Simulation summary

Co5Si3 (space group Cmmm, #65) by DFT (r2SCAN) → atomic volume 10.4 A^3/atom
SnNb2Se4 (space group P-3m1) by r²SCAN+rVV10 → atomic volume 22.1 A^3/atom
RuIrTaSe6 (space group Pmn21, #31) by DFT (r2SCAN) → atomic volume 22.6 A^3/atom
LiCuVF7 (space group C2/c) by r²SCAN+U → crystal density 3.17 g/cm3, energy above the convex hull of competing phases 33 meV atom⁻¹